First-principles data

Formula  Space group  Case  Method  Remark  Result  expt.
Ta₂CdBr₆  C2/m  -  SOGGA  -  density of states N(E) averaged over approximately EF ± 0.2 eV 0.262 states/eV per atom  -
VHfCN  R3m  [11̄00] axis strained uniaxially by +0.75%  r2SCAN  -  density of states N(E) averaged over approximately EF ± 0.2 eV 0.447 states/eV per atom; average Fermi velocity 4.031 10⁵ m/s; E_strain 0.823 meV atom⁻¹; σ_uniaxial (tensile > 0) 3.424 GPa  -
TaCr₂C  Cmmm  -  vdW-DF-C09  -  density of states N(E) averaged over approximately EF ± 0.2 eV 0.899 states/eV per atom; average Fermi velocity 2.299 10⁵ m/s  -
Co₃AlCu₂  Amm2  -  PBEsol  -  density of states N(E) averaged over approximately EF ± 0.2 eV 1.069 states/eV per atom; spin polarization ratio near the Fermi energy -66.12 %; highest spin magnetic moment among all atomic sites 1.393 μB  -
Cu3AsS3Se  Cm  -0.75% biaxial strain in the (010) plane  LDA  -  density of states N(E) averaged over approximately EF ± 0.2 eV 0.154 states/eV per atom  -
NiCu6In  P-6m2  -  PBEsol  -  density of states N(E) averaged over approximately EF ± 0.2 eV 0.417 states/eV per atom  -
Ga4NP2As  P3m1  at 7.5 GPa  MS1  -  density of states N(E) averaged over approximately EF ± 0.2 eV 0.052 states/eV per atom  -
GdPd2Si2  I4/mmm  -3% uniaxial strain along [001]  PBEsol+SOC  -  density of states N(E) averaged over approximately EF ± 0.2 eV 0.496 states/eV per atom; highest spin magnetic moment among all atomic sites 6.761 μB; maximum absolute local orbital moment 0.044 μB  -
WCo₃Si₅  I4̄m2  (001) plane strained biaxially by -0.8%  r2SCAN+rVV10  -  density of states N(E) averaged over approximately EF ± 0.2 eV 0.256 states/eV per atom; E_strain 1.590 meV atom⁻¹; average in-plane stress (tensile positive) -2.437 GPa  -
In₂GaAs₃  I4/mmm  -  r2SCAN+rVV10  -  density of states N(E) averaged over approximately EF ± 0.2 eV 0.508 states/eV per atom  -
La5Ag4Sn  P4/mmm  -  r2SCAN+SOC  -  density of states N(E) averaged over approximately EF ± 0.2 eV 0.896 states/eV per atom  -
Y₂Ni₂Zn  Immm  +1.5% shear deformation between [100] and [010]  PBEsol  -  density of states N(E) averaged over approximately EF ± 0.2 eV 0.684 states/eV per atom; E_strain 0.668 meV atom⁻¹; tangential stress 0.790 GPa  -
Sc₂Ti₂CdSb  I4mm  -  r2SCAN  -  density of states N(E) averaged over approximately EF ± 0.2 eV 0.837 states/eV per atom; spin polarization ratio near the Fermi energy 24.69 %; highest spin magnetic moment among all atomic sites 1.067 μB  -
Fe₃Al  Fm3̄m  (111) plane strained biaxially by -1%  PBEsol  -  density of states N(E) averaged over approximately EF ± 0.2 eV 0.904 states/eV per atom; average Fermi velocity 2.309 10⁵ m/s; spin polarization ratio near the Fermi energy -27.90 %; highest spin magnetic moment among all atomic sites 2.273 μB; magnetocrystalline anisotropy energy (positive for an easy axis) 0.015 meV atom⁻¹; MAE density (easy axis if positive) 0.212 MJ/m³  unstrained Fe3Al (Fm-3m): ordered moment = 2.14 μB (for Fe, Fe I site), magnetic anisotropy constant = -0.008 MJ/m³ (298 K, annealed, fully ordered, 13.9 wt% Al)
MgNi₄Ga₃  R3̄m  -  r2SCAN  -  density of states N(E) averaged over approximately EF ± 0.2 eV 0.426 states/eV per atom  -
Pt₅AgSi  P4/mmm  -  LDA+SOC  -  density of states N(E) averaged over approximately EF ± 0.2 eV 0.713 states/eV per atom  -
CdZr3Se  Cmcm  -  AM05  -  density of states N(E) averaged over approximately EF ± 0.2 eV 0.813 states/eV per atom  -
MnCu4Al5  P4/mmm  -1.5% biaxial strain in the (100) plane  r2SCAN  doubtful  density of states N(E) averaged over approximately EF ± 0.2 eV 0.286 states/eV per atom  -
K₂Au  P6/mmm  -  WC  -  density of states N(E) averaged over approximately EF ± 0.2 eV 0.360 states/eV per atom; average Fermi velocity 6.654 10⁵ m/s  -
Ti₄PbC₂Se  P6̄m2  at the lattice parameters of Zr₄PbC₂Se  r2SCAN+SOC  -  density of states N(E) averaged over approximately EF ± 0.2 eV 0.549 states/eV per atom  -
Ti₂Ga  Cmcm  +1.5% shear deformation between [001] and [100]  PBEsol  doubtful: the average over energy may be far from the value at the Fermi level itself, and can even change the other way  density of states N(E) averaged over approximately EF ± 0.2 eV 0.994 states/eV per atom  -
Ir₃AlCu₂  P4mm  -  BEEF-vdW  -  density of states N(E) averaged over approximately EF ± 0.2 eV 0.821 states/eV per atom  -
CaNbS₃  Pm3̄m  at the lattice parameters of SrNbS₃  r2SCAN+SOC  -  density of states N(E) averaged over approximately EF ± 0.2 eV 0.282 states/eV per atom  -
LaSc₂Si₄  Immm  (001) plane strained biaxially by -1.5%  SG4  -  density of states N(E) averaged over approximately EF ± 0.2 eV 0.424 states/eV per atom; E_strain 6.600 meV atom⁻¹; average in-plane stress (tensile positive) -3.730 GPa  -